compound  symmetry  system  functional  result
beta-strontium disilicide  -  -  DFT (r2SCAN)  average DOS within approximately ±0.4 eV of the Fermi level 0.281 states/eV per atom
HfTiWMoSi4  Pm  2 + 2 superlattice  DFT (PBEsol)  average bond length from Ti to its 12 closest atoms 2.780 Å; average bond length from Hf to its 12 closest atoms 2.835 Å
Zn2PBr  -  sheet, bilayer, 180° twist, Br on top of P  revPBE+D3(BJ)  theoretical lowest direct bandgap 0.256 eV
Al2TeSe  -  sheet  DFT (LDA)  theoretical lowest direct bandgap 1.772 eV